PdAg2I6 (P-31m); r2SCAN+rVV10; E_f: -0.16 eV per atom
RbP (P212121); LAK; E_f: -0.53 eV per atom
Pb3RhRb (P6_3/mmc); r2SCAN+rVV10; E_f: -0.16 eV per atom
Gd2NCl2 (P3m1); r2SCAN+rVV10; E_f: -2.24 eV per atom
FeCoCl4 (Imma); r2SCAN+U; E_f: -1.13 eV per atom
kesterite CZGeS (I-4); HSEsol; E_f: -0.61 eV per atom
NbTe2Br6 (P-1); r²SCAN; E_f: -0.73 eV per atom
MnAgF6 (P4/m); r2SCAN+U; E_f: -2.02 eV per atom
Cs2LiFeC6N6 (Fm-3m); r2SCAN+rVV10; E_f: -0.21 eV per atom
Pd2LaGe2 (P4/nmm), no spin; r²SCAN; E_f: -0.88 eV per atom
AgLi2AsSe4 (I-42m); PBEsol; E_f: -0.47 eV per atom
BiIn2Au2 (P6_3/mmc); r²SCAN; E_f: -0.20 eV per atom